First-principles data

the aqueous cleavage of the In-As bond of In(OH)2(H2O)-AsH2 (a cluster model of InAs) by water, 2 further explicit waters, in pure water, hydrolysis
functional: PBE0-D3(BJ)/SMD//B3LYP-D4
remark: this method missed its lab check; the metal has fewer neighbors than in many solids, so may react far more easily than its film; the metal may hold too few waters; ωB97M-V's barriers on metals are below measured ones
largest free energy barrier at 25 °C measured from the reactants or any preceding minimum: 96.7 kJ mol⁻¹
log10(k_Eyring/s⁻¹) per bond at 25 °C in pure water: -4.2

the gas-phase protolysis Ta(CH3O)5 + HI → Ta(CH3O)4I + CH3OH
functional: transition-state theory with Eckart tunneling on r2SCAN-D4//ωB97X-D3(BJ)
remark: the same calculation in ωB97M-V missed its lab check on rates; a lower saddle may exist; overstated, as the saddle lies below the reactants
log10 k_HPL at 100 °C (k in cm³/molecule/s): -11.0
log10 k_HPL at 200 °C (k in cm³/molecule/s): -11.6
log10 k_HPL at 300 °C (k in cm³/molecule/s): -12.0
log10 k_HPL at 400 °C (k in cm³/molecule/s): -12.3

adsorbate-free Ta (110) facet, C atom (in C5O5W; bonded to O and W, and to 3 Ta of the surface; one of 3 alike) of reacted W(CO)6 (split into C5O5W (on Ta) and CO (on Ta)), adsorbed at an areal density of 0.81/nm²
functional: RPBE ΔSCF on r2SCAN+rVV10 geometries
remark: its lab check passed, but had no case like this; other products may be lower
E_B(C 1s) (E_F = 0, calibrated to one experimental line): 284.48 eV

(101̄0) surface of ruthenium carrying 1.1 Cl per nm² on the terrace, etch step *RuCl2 + *Cl → RuCl3(g) (the Ru is an adatom, and takes Cl from the terrace), 0.92 nm^2 surface supercell
functional: transition-state theory on RPBE//r2SCAN+rVV10
remark: not checked against measurements; its electronic state is in doubt; r2SCAN+rVV10's magnetism here may be an artefact; the products lie above the transition state
log10 of the first-order rate constant k (s⁻¹) for crossing the barrier at 25 °C: 5.3
log10 of the first-order rate constant k (s⁻¹) for crossing the barrier at 250 °C: 8.5
log10 of the first-order rate constant k (s⁻¹) for crossing the barrier at 600 °C: 10.2

the reaction SiH3Cl* → SiH3* + Cl* on Ni-terminated δ-Ni2Si(100) (axes b < a < c) precovered with 2.9 PF3 per nm², 1.05 nm² cell
functional: harmonic transition-state theory on RPBE//rev-vdW-DF2
remark: the barrier may be too high, as the path starts above the reactants' lowest state; the layer rearranges into a higher form than its reference, and a lower one may exist
log10 γ (reaction probability per gas-phase collision with the surface, no blocking by the layer, 300 °C): -5.1

MeOH adsorbed on diamond(111), with one H on each top C atom, coverage 1.14 per nm², intact
functional: r2SCAN+rVV10
Q_Bader(adsorbate), net: -0.01 e
change in vacuum level on adsorption: -0.16 eV

SiC (P63mc), recoiling C atom, 4H polytype, on one of the polytype's inequivalent sites, bonded to 4 Si, 192-atom cell at 0 K, kicked along [-1 0.52 0.48 0.73], 45° from pointing at a bonded neighbour, on a line that passes 0.9 Å from the Si atom 4.3 Å ahead, one trajectory after a recoil of 27.1 eV
functional: r2SCAN molecular dynamics
displacement of the primary knock-on atom from its lattice site at 2.16 fs: 0.44 Å
displacement of the primary knock-on atom from its lattice site at 3.24 fs: 0.66 Å
displacement of the primary knock-on atom from its lattice site at 4.94 fs: 0.96 Å
displacement of the primary knock-on atom from its lattice site at 7.43 fs: 1.37 Å
displacement of the primary knock-on atom from its lattice site at 10.85 fs: 1.88 Å
displacement of the primary knock-on atom from its lattice site at 16.37 fs: 2.54 Å

Ni (Fm-3m), In migration by the vacancy mechanism, path: the lowest for long-range travel, on Ni's site, paired with a vacancy of Ni
functional: RPBE
remark: this method missed its lab check
diffusion barrier at -1.5% volume change under isotropic (hydrostatic) strain: 1.214 eV
diffusion barrier at +1.5% volume change under isotropic (hydrostatic) strain: 1.146 eV
activation energy for migration in the most favorable orientation, (111) biaxial strain of -2%: 1.239 eV
activation energy for migration in the most favorable orientation, (111) biaxial strain of +2%: 1.129 eV
E_m under [100] uniaxial stress at -1% strain (most favourable orientation): 1.145 eV
E_m under [100] uniaxial stress at +1% strain (most favourable orientation): 1.125 eV

rock-salt MgO with 2 Ge for Mg and 2 Mg vacancies in 16 formula units, lowest arrangement found, stress-free, space group P4mm, pseudocubic axes a ≤ b ≤ c
functional: GGA-PBEsol
remark: the same calculation in r2SCAN+rVV10 missed its lab check; functionals disagree on whether it's polar
polar soft-mode frequency ω_SM along a: 128 cm⁻¹
b-axis soft-mode frequency: 315 cm⁻¹
frequency of the soft mode polarized along c: 315 cm⁻¹
soft-mode fraction of the ionic dielectric constant along a: 0.61
soft-mode share of the b-axis lattice permittivity: 0.11
relative contribution of the soft mode to the lattice dielectric constant along c: 0.11

adsorbate-free Co (0001) facet, F atom (bonded to Hf; one of 2 alike) of intact adsorbed HfF4, adsorbed at an areal density of 1.19/nm²
functional: PBEsol ΔSCF on r2SCAN+rVV10 geometries
remark: its lab check passed, but had no case like this
E_B(F 1s) (E_F = 0, calibrated to one experimental line): 684.51 eV

amorphous In-Ga-Zn oxide (In:Ga:Zn = 5:1:6), Zn atom (bonded to 4 O; 3.92 Å from the defect) at an O vacancy with one H 3.2 Å away (charge -1; as H on metal; the missing O was bonded to 1 In, 1 Ga and 1 Zn; the metals nearest to the vacant site are In at 1.7 Å, In at 2.0 Å, In at 2.3 Å, Zn at 2.3 Å and Zn at 3.7 Å)
functional: r²SCAN
remark: such values missed their lab check; a learned potential made the glass; the structure isn't a minimum in HSE06; metals trap two of the electrons, and in HSE06 such forms are almost never as stable as charge +1
⁶⁷Zn C_Q: -18.4 MHz
EFG tensor asymmetry: 0.43

interstitial H in the near-interface region of the Al₂O₃/Al₀.₂₅Ga₀.₇₅N(0001) system, 0.9 Å into the Al0.25Ga0.75N from interface 2, the N face, (000-1), of Al0.25Ga0.75N against Al2O3, bonded to 1 N at charge +1, bonded to 2 Al at charge -1, Fermi level at the VBM of Al0.25Ga0.75N, against H2 molecules
functional: HSE
remark: one site in one model; the H stays a proton, with its electrons on the stack's own atoms; not checked against measurements
formation energy (q = 0): 2.47 eV

α-quartz SiO₂(0001) (9.7 geminal silanols per nm²) with 6.3 OH per nm² replaced by F, one impact of a neutral 50 eV Ar atom, incident along the normal, aimed at a point 0.1 Å from the highest Si atom, on a line that passes 1.10 Å from F 0.1 Å above the top and 1.50 Å from O 0.4 Å below the top, slab at 0 K, at the moment of the greatest force on the projectile
functional: r²SCAN
remark: not checked against measurements; one trajectory, not a mean
potential energy V (zero for the slab at rest with the projectile far away): 18.68 eV

amorphous 3:1:2 indium-gallium-zinc oxide, O atom (bonded to 1 In, 1 Ga and 1 Zn; 3.61 Å from the defect) at an O vacancy (charge 0; the missing O was bonded to 3 In; nearest metals In at 1.9 Å, In at 1.9 Å, In at 2.3 Å, Zn at 3.5 Å and Zn at 3.5 Å)
functional: r²SCAN
remark: not checked against measurements; a learned potential made the glass; with the core hole its sign may differ
ΔE_B(O 1s, initial state) with respect to the pristine-film O average: -0.38 eV
defect-induced initial-state shift in the O 1s binding energy of the same atom: -0.09 eV

5-atom Zn cluster on the bare TiN(100) surface, minimum-energy configuration found, non-reacted with the surface
functional: GGA-PBEsol
remark: the same calculation in r2SCAN+rVV10 missed its lab check; a larger cell may hold a lower, longer shape
average adatom–adatom binding energy per atom of the cluster, isolated-adatom reference (positive = attractive): 0.54 eV
ΔE for detaching one adatom to infinite separation on the surface: 0.62 eV
formation energy per atom relative to the bulk metal: 0.73 eV
mean adsorption energy per atom relative to free atoms (positive = exothermic): 0.85 eV
reaction energy for dissociation into adsorbed fragments of 3 and 2 atoms: 1.27 eV

reaction Al(iPr-amd)I2* → Al(iPr-amd)I* + I* on Al/Cu-terminated η2-CuAl(001) (axes b < c < a), iPr-amd: N,N'-diisopropylacetamidinate
functional: harmonic transition-state theory on r2SCAN+rVV10//rev-vdW-DF2
remark: the same calculation in rev-vdW-DF2 missed its lab check on barriers; no saddle, as the path falls straight to the products
log10 of the forward rate constant in s⁻¹ at 200 °C: 12.7
log10 of the forward rate constant in s⁻¹ at 300 °C: 12.7
log10 of the forward rate constant in s⁻¹ at 400 °C: 12.6
log₁₀(k_−1/s⁻¹), reverse step, per site with θ = 1 for each reacting adsorbate, T = 300 °C: 9.8
log₁₀ of the surface reaction probability per collision from the gas phase at 300 °C: 0.0